Calculated properties

| crystal | symmetry | case | theory | result |
|---|---|---|---|---|
| SrPb$_{3}$S$_{4}$ | Pm$\bar{3}$m | - | PBEsol | average electron effective mass 0.12 m₀ |
| SrCuP | P6$_{3}$/mmc | - | PBEsol+D3(BJ) | theoretical E$_{gap}$ 0.00 eV |
| Zr$_{2}$Co | I4/mmm | - | N12 | magnetic moment per atom 0.16 μ_B/atom |
| Ru$_{2}$Ir | P$\bar{6}$m2 | - | HISS | density of states within about 0.2 eV of the Fermi energy 0.585 states/eV per atom |
| 1T-titanium(IV) telluride | P$\bar{3}$m1 | +3% shear strain between [1-100] and [0001] | r²SCAN+D3(BJ) | density of states within about 0.2 eV of the Fermi energy 0.427 states/eV per atom; mean Fermi speed 4.003 10⁵ m/s; strain energy E$_{s}$ 1.166 meV per atom; shear stress component 0.463 GPa |
| Ta2Nb7 | C2/m | - | HSE12s | theoretical E$_{gap}$ 0.00 eV |
| In$_{3}$AlAs$_{3}$N | R3m | - | PBEsol | density of states within about 0.2 eV of the Fermi energy 0.085 states/eV per atom |
| GeS$_{2}$O$_{8}$ | C2/m | - | rVV10 | K$_{0}$ 24 GPa |